Simulation summary

stannite-type CdCu2GeTe4 by HSE06 with spin-orbit coupling → calculated VBM–CBM gap 0.45 eV
trigonal Pb2GeTe3 (P3m1) by HSE06 hybrid DFT → calculated VBM–CBM gap 0.98 eV